DFT results

With DFT-PBEsol, we obtain for K₂PbO₃ [Cmcm] (remark: without LO-TO splitting) a top zone-centre optical mode of 620 1/cm.
With MACE-MPA-0 (machine-learned potential), we obtain for VMn₂Tl [Fm-3m] (in the unit cell of VMn₂Al) a K0 of 320 GPa.
With GFN1-xTB (tight binding), we obtain for GeSi₅N₈ [Pm] ((001) biaxial strain, ε∥ = +3%, ε⊥ = 0) a direction-averaged hole mass mh (harmonic mean) of 1.844 m_e, an energy difference ΔE with respect to the unstrained lattice of 26.25 meV atom⁻¹ and a direction-averaged in-plane stress σip (positive for tension) of 11.37 GPa.
With mBJ, we obtain for KLaHf₂O₆ [Fm-3m] (in the unit cell of KLaTi₂O₆) a computed direct band gap of 3.372 eV.